{"formula": "CoNiAl₂", "sg": "Amm2", "xc": "DFT (PBEsol)", "average volume per atom [Å³/atom]": 12.1}